DFT results

Q: What does GGA-PBEsol give for SnAlInGeO6 (R3, rhombohedral)?
A: The m_e* is 0.99 m0.

Q: What does GGA-PBEsol give for CdZnSiO4 (Imma, orthorhombic)?
A: The m_e* is 0.28 m0.

Q: What does GGA-PBE give for an ultrathin sheet of W2S3Se (Cm, monoclinic) (1 layer)?
A: The m_e* is 0.39 m0.

Task: estimate the GGA-PBE result for MgZnTe2 (P-4m2).
Answer: m_e* 0.13 m0

Q: What does GGA-PBEsol give for CsRbO2 (Imm2, orthorhombic)?
A: The m_e* is 0.59 m0.

Task: estimate the PBE+D3(BJ) result for Sn2SSe3 (Cm) (remark: doubtful).
Answer: m_e* 0.29 m0

Q: What does r²SCAN give for t-hafnium oxide?
A: The m_e* is 0.90 m0.

Task: estimate the r²SCAN result for NaLiH4N2 (Fdd2, orthorhombic).
Answer: m_e* 0.48 m0